DFT results

## pristine anatase TiO<sub>2</sub>(101), F atom (bonded to C, and to Ti of the surface) of intact adsorbed octafluorocyclobutane, coverage 0.86 × 10¹⁴ cm⁻²
r2SCAN+rVV10 results
d(F–C): 1.36 Å
r(F_ads–Ti_surf): 2.44 Å
Δz above the uppermost heavy atom of the adsorbate-free surface: 1.5 Å

## C-type (bixbyite) In<sub>2</sub>O<sub>3</sub>(111) without adsorbates, F atom (bonded to C; one of 6 alike) of intact adsorbed hexafluoroacetylacetone (enol), coverage 0.56 × 10¹⁴ cm⁻²
r2SCAN+rVV10 results
d(F–C): 1.34 Å
Δz above the uppermost heavy atom of the adsorbate-free surface: 2.7 Å